First-principles data

[LAK on r2SCAN geometries] amorphous In-Zn oxide (In:Zn = 5:1), In atom (bonded to 6 O; 3.04 Å from the defect) at interstitial H (charge -1; as H on metal; nearest metals In at 1.8 Å, In at 2.6 Å, In at 2.7 Å, In at 3.0 Å and In at 3.1 Å) (remark: such values missed their lab check, which had only other elements; a learned potential made the glass; usually not the lowest form at this charge): quadrupole coupling C_Q of ¹¹⁵In = -182 MHz
[LAK on r2SCAN geometries] low-density a-InGaZnO4 model with ρ = 4.75 g·cm⁻³, In atom (bonded to 5 O and 1 H; to 5 O without the defect; 2.21 Å from the defect) at interstitial H (charge -1; as H on metal; nearest metals Zn at 1.7 Å, In at 2.2 Å, In at 2.2 Å, Ga at 2.9 Å and In at 3.3 Å) (remark: such values missed their lab check, which had only other elements; a learned potential made the glass; usually not the lowest form at this charge; includes a lasting rearrangement of the glass): quadrupole coupling C_Q of ¹¹⁵In = -224 MHz
[LAK on r2SCAN geometries] a-InGaO (In:Ga = 1:1), In atom (bonded to 5 O; to 6 O without the defect; 2.74 Å from the defect) at interstitial H (charge -1; as a hydroxyl; nearest metals Ga at 2.4 Å, In at 2.6 Å, In at 2.7 Å, Ga at 2.8 Å and Ga at 2.9 Å) (remark: such values missed their lab check, which had only other elements; a learned potential made the glass; the structure isn't a minimum in HSE06; metals trap two of the electrons, and in HSE06 such forms are almost never as stable as charge +1; includes a lasting rearrangement of the glass): quadrupole coupling C_Q of ¹¹⁵In = -299 MHz
[LAK on r2SCAN geometries] amorphous mixed oxide of indium, gallium and zinc in the atomic proportions 4:1:1, In atom (neighbours O at 2.12, 2.12, 2.15, 2.30, 2.33 and 2.42 Å; nearest metal In at 3.18 Å; 2.7 Å from the defect) at interstitial H (charge +1; as a hydroxyl; nearest metals In at 2.6 Å, Zn at 2.6 Å, In at 2.7 Å, In at 2.8 Å and Ga at 3.2 Å) (remark: such values missed their lab check, which had only other elements; a learned potential made the glass): quadrupole coupling C_Q of ¹¹⁵In = -234 MHz, field-gradient asymmetry η = 0.71